Calculated properties

compound, symmetry, system, theory, remark, result
gaseous ZrH3(SH), -, name: trihydrido(sulfanyl)zirconium, binary-encounter-Bethe (BEB) theory on G0W0 levels//ωB97X-D3(BJ), not checked against measurements, maximum total electron-impact ionization cross section 10.7 Å²; incident electron energy at maximum ionization cross section 60 eV
atomic Cl adsorbed on Ru/Si-terminated CsCl-type RuSi(110) precovered with 16.5 Ru per nm², -, 0.97 nm² cell, rev-vdW-DF2, this method missed its lab check on clean surfaces; the surface itself rearranges; the program warned about an electronic state, binding energy to the surface (negative if bound) -4.20 eV; ΔE_ads relative to the clean surface (positive = weaker adsorption) -1.15 eV
monoclinic ZrO2, -, "Os incorporated on the Zr sublattice, charge 0, spin 1, about C1 symmetry, nucleus: Zr with 7 O at 2.06 to 2.33 Å, 3.36 Å from the atom with the most spin", r2SCAN on HSE06 geometries, not checked against measurements, ⁹¹Zr quadrupole coupling constant C_Q -25.8 MHz
the gas-phase protolysis Ir(EtCp)(CO)2 + CH3OH → Ir(CH3O)(CO)2 + EtCpH, -, EtCpH: 1-ethylcyclopentadiene, ωB97X-D3(BJ), -, newly formed Ir–O bond distance in product 1 1.88 Å; Mayer bond order between the newly bonded Ir and O atoms in the first product 0.92; partial atomic charge (Hirshfeld) on Ir in product 1 0.15 e; interatomic distance R(H-C) of the newly created bond in the second product 1.11 Å; Mayer bond order between the newly bonded H and C atoms in the second product 0.92
intact Si–N bond close to the Si3N4/polar-face Al0.25Ga0.75N interface, -, "1.1 Å into the amorphous Si3N4 from interface 2, the N face, (000-1), of Al0.25Ga0.75N against Si3N4, total charge 0, reaction: among the atoms of Si-N + a free H atom, a step that forms N-H", r2SCAN+rVV10, one path at one site in one model; an end point may not be fully relaxed; the start is hardly a minimum; not checked against measurements, initial-state energy relative to the neutral site and a free H atom -0.47 eV
bare 4H-SiC(11-20), -, "surface C atom (bonded to H and 3 Si; level with the adsorbate-free surface's top heavy atom) beside reacted HBr (split into Br (on Si) and H (on C)), coverage 0.93 per nm²", r2SCAN+rVV10, other products may be lower, C-H bond distance 1.09 Å; minimum bond distance r_min(C–Si) 1.82 Å; longest C–Si bond length 1.98 Å
transition state of the gas-phase ligand exchange Ir(EtCp)(CO)2 + AlCl3 → IrCl(CO)2 + Al(EtCp)Cl2, -, elementary reaction 1 of 2 in the spin-singlet route, ωB97X-D3(BJ), -, interatomic distance R(Ir-C) for the bond cleaved during the reaction 2.18 Å; Mayer bond order of the Ir–C bond broken in the reaction 1.93; interatomic distance R(Al-Cl) for the bond cleaved during the reaction 2.17 Å; Mayer bond order of the Al–Cl bond broken in the reaction 0.98; d(Ir–Cl) for the bond formed by the reaction 3.00 Å; Mayer bond order for the iridium–chlorine bond established in the course of the reaction 0.12
H-terminated GaP(001)-(2×2), -, "reaction Zn(C2H5)2(g) + H* → ZnC2H5* + C2H6(g) (exchange with a surface group; the molecule's C atom bonds to the surface group's H atom, and the rest of the molecule stays on the surface) at a surface P atom, singly H-terminated dimers, 1.18 nm² in-plane cell", r2SCAN+rVV10, not checked against measurements, "ΔE_ads of the pre-reaction complex (negative when bound) -0.71 eV; reaction energy after byproduct desorption, relative to the separated reactants -1.32 eV; pre-desorption reaction energy E_rxn (vs. separated reactants) -1.59 eV; ΔE for desorption of the volatile product 0.27 eV"
α-cristobalite SiO2(101) surface with a single-silanol density of 4.9 nm⁻², -, "reaction O-Mn(iPr-amd)* + H2O + H2O → O-Mn(OH)* + HiPr-amd + H2O (co-reactant's ligand exchange; following O-H* + Mn(iPr-amd)2 → O-Mn(iPr-amd)* + HiPr-amd; the grafted Mn is bonded to one O and one OH of the surface; iPr-amd = N,N'-diisopropylacetamidinato), 1.63 nm² supercell", r2SCAN+rVV10, not checked against measurements, "pre-reaction co-adsorption energy of both molecules, negative for binding -1.38 eV; net reaction energy including product desorption, from separated reactants to separated products 0.68 eV; E(separated products, best site found) − E(separated reactants) 0.50 eV; pre-desorption reaction energy, from separated reactants to adsorbed products -1.49 eV; energy change on desorption of both gaseous reaction products 2.17 eV"
zincite (ZnO), -, "Ru incorporated on the Zn sublattice, charge 0, spin 2, about Cs symmetry, nucleus: Ru with 4 O at 2.08 to 2.21 Å, part of the defect and with the most spin", DD-PBE0 on HSE06 geometries, "transition-metal guests' couplings missed their lab check; the orbital term is left out, and may be large", isotropic HFCC of ¹⁰¹Ru 77.3 MHz; dipolar hyperfine coupling T of ruthenium-101 (A∥ = a_iso + 2T) -9.47 MHz
the reaction CH2C(O)O* → CHC(O)O* + H* on Pt(111), -, -, harmonic transition-state theory on optB88-vdW//rev-vdW-DF2, the same calculation in rev-vdW-DF2 missed its lab check on barriers, "log10 of the forward rate coefficient in s⁻¹ at 200 °C 7.2; log10 of the forward rate coefficient in s⁻¹ at 300 °C 8.3; log10 of the forward rate coefficient in s⁻¹ at 400 °C 9.1; log₁₀(k_−1/s⁻¹), reverse step, per site with θ = 1 for each reacting adsorbate, T = 300 °C 7.1"
TiN, Fm-3m, "free-standing [111] NW (diameter 1.26 nm), 96-atom Ti48N48 repeat unit, axial transport at 300 K", PBEsol on rescaled r2SCAN geometries, not checked against measurements, ballistic conductance G_b 5.14 G₀; ballistic Landauer conductance per cross-sectional area G/A 0.325 ×10¹⁵ S/m²; Sharvin conductance per unit area relative to the bulk value 0.244; σ/σ_bulk in the constant relaxation time approximation with τ = τ_bulk 0.0622; majority-spin fraction of the ballistic conductance 60 %
Mo, Im-3m, "ordered Pt-for-Mo substitution (1 per 16 Mo sites), neutral Mo15Pt supercell, space group Pm-3m, uniaxial tension along [100], transverse stresses relaxed", GGA-PBEsol, not checked against measurements; earlier instabilities weren't tested, ideal tensile strength σ_ideal at the first Cauchy stress maximum 20.9 GPa; engineering strain corresponding to the ideal tensile strength 11.1 %; change in ideal tensile strength relative to the pure host -30.4 %
wurtzite GaN with Zn on 8.33% of the cation sites and Ti on 8.33% of the cation sites, -, "(0001) film at +2% biaxial strain, one quasi-random Ga40Zn4Ti4N48 cell, lowest unconstrained path found for polarization reversal in 48 formula units", r2SCAN+rVV10, not checked against measurements, polarization reversal barrier 95.1 meV per formula unit
solid Y(C5H4SiMe3)3 (C5H4SiMe3 has SMILES C[Si](C)(C)c1cc[cH-]c1), -, "molecular lattice, primitive orthorhombic, sp. gr. Pbca, Z = 8", rev-vdW-DF2, -, dens. 1.294 g cm⁻³; lattice constant along the shortest cell axis 8.147 Å; intermediate lattice parameter 21.994 Å; longest unit-cell edge 28.687 Å
"SiH4* → SiH3* + H* step on rhodium(111) carrying 2.5 preadsorbed N,N'-dimethylacetamidinate (Me-amd) ligands per nm²", -, "1.57 nm² cell, Me-amd: N,N'-dimethylacetamidinate", RPBE//rev-vdW-DF2, "a bond is so stretched that an adsorbate may be little more than its pieces; the path may rise further; only an estimate, as no saddle converged", "E_a,rev (from separately adsorbed products) 2.34 eV"
corundum (Al2O3), -, "complex formed by Mg incorporated on the Al sublattice and H at an interstitial site, total magnetic moment 1 μB for q = +1 and 0 μB for q = 0, metastable configuration at q = +1", HSE, one charge is never the lowest (negative U); from an extrapolated curve; such values missed their lab check, "reorganization energy in charge state +1, from the optimized geometry of charge state 0 1.24 eV; Huang–Rhys S of the final charge state +1 after a vertical transition at the geometry of charge state 0 21"
monoclinic HfO2, P21/c, "C on O's site next to Lu on Hf's site, in its lowest form at each charge", r²SCAN, not checked against measurements, "relaxation volume (charge state +3, electron reservoir at the VBM) 8.3 Å³; V_rel (q = +3, E_F = CBM) 10.9 Å³; ∂E^f/∂ε_biax, (001) plane, tensile ε > 0, q = +3, E_F = VBM -157 meV/%; strain derivative of the defect formation energy under uniaxial tension along [100], charge state +3, Fermi level at the VBM 13 meV/%"
"Ge(111), with one H on each top Ge atom", -, "etch step (*Ge)SiCl3 + H(g) → *Ge• + SiHCl3(g) (H• breaking the last Si-Ge back bond, from the Si side), 1.25 nm² cell", HSE06-D3(BJ)//r2SCAN+rVV10 with a ωB97M-V cluster correction, not checked against measurements, reaction energy ΔE = E(separated products) − E(separated reactants) -0.90 eV; energy of the adsorbed product state with respect to the separated reactants -1.33 eV; desorption energy of the gaseous reaction product 0.43 eV
ZrHfO4, Pc, "complex formed by Al incorporated on the Zr sublattice and N incorporated on the O sublattice, polar orthorhombic phase, Hf and Zr in alternate (001) planes, charge +3, at a 3-fold site of O, C1 symmetry, local vibrational mode: the 2nd highest of 2, an asymmetric O-N-O stretch", PBEsol at r2SCAN's lattice, "its lab check passed, but had no case like this", harmonic frequency 945 cm-1
wurtzite BeO, -, "La incorporated on the Be sublattice, charge state +1, free-carrier scattering neglected, directionally averaged", HSE06 (partly with r2SCAN force constants) + T-matrix and Boltzmann transport, the same calculation in r2SCAN missed its lab check on dopants that give free carriers; the defect's scattering is probably a little low, "lattice thermal conductivity κ_L (300 K, 1e17 defects/cm³) 380 W m-1 K-1; 300 K lattice thermal conductivity at a defect density of 1E18 cm-3 364 W m-1 K-1; phononic thermal conductivity at 300 K with 1 × 10¹⁹ defects per cubic centimetre 292 W m-1 K-1; κ_ph (T = 300 K, N_def = 1 × 10²⁰ cm⁻³) 119 W m-1 K-1; phonon thermal conductivity at 300 K and a defect density of 1 × 10²¹ cm⁻³ 23.8 W m-1 K-1"
a single Ti adatom at an A step (with a square microfacet) of Ir(111), -, -, RPBE, the same calculation in r2SCAN+rVV10 missed its lab check on metal adatoms, "ΔE_ads at the bottom of the step, from the free atom (negative for exothermic adsorption) -7.232 eV"
amorphous In-Ga oxide (In:Ga = 3:1), -, "In atom (with a share of the trapped electrons; neighbours O at 2.18, 2.23, 2.25, 2.26 and 2.34 Å; nearest metal In at 2.78 Å; 1.97 Å from the defect) at an O vacancy with one H 2.3 Å away (charge -1; as H on metal; the missing O was bonded to 3 In; the metals nearest to the vacant site are In at 1.3 Å, In at 2.0 Å, In at 2.5 Å, In at 3.7 Å and In at 3.8 Å)", HSE06 on r2SCAN geometries, "such values missed their lab check, which had only other elements; a learned potential made the glass; the structure isn't a minimum in HSE06; it may ionize in a larger cell; metals trap two of the electrons, and in HSE06 such forms are almost never as stable as charge +1", C_Q(¹¹⁵In) -193 MHz; EFG asymmetry parameter η 0.79
Pd2Si, P-62m, "Fe2P-type phase, under pure shear stress on (01-10) along [0001]", GGA-PBEsol, the same calculation in r2SCAN missed its lab check; in r2SCAN an instability sets in before the peak, ideal shear strength (first maximum of the true stress) 13.5 GPa